Simulation summary

KNaC2 [Pnma], Cs substituting for K, 1 in 8 by PET-OMat-S (machine-learned potential) → ΔE_sub 0.4 eV
AgBiF5 [C2/c], silver-site gold, 1 of 4 replaced by HSE06 (remark: doubtful: the cell isn't fully relaxed) → ΔE_sub -0.9 eV
Zn2SiO4-V [Imma], Pb substituting for Zn (site 3 of 3), 1 in 8 by PBEsol → ΔE_sub 2.4 eV
In2AsSb [P1], Sn substituting for Sb (site 1 of 2), 1 in 8 by r2SCAN → ΔE_sub 1.1 eV
alpha-cristobalite germanium dioxide, oxygen-site selenium, 1 of 16 replaced by r2SCAN → ΔE_sub 2.9 eV
Ca3Pt2Ga4 [C2/m], platinum-site gold, 1 of 6 replaced by vdW-DF3-opt2 (remark: doubtful: it includes the strain energy of another functional's geometry) → ΔE_sub 0.5 eV
ordered ScSe0.2S0.8 [R-3m], selenium-site bromine, 1 of 4 replaced by HSE06 (remark: doubtful: it includes the strain energy of another functional's geometry) → ΔE_sub 1.4 eV
Sr8Pd5Au [I-4], strontium-site calcium (next to 1 Au and 2 Pd), 1 of 16 replaced by HSE06 → ΔE_sub 0.0 eV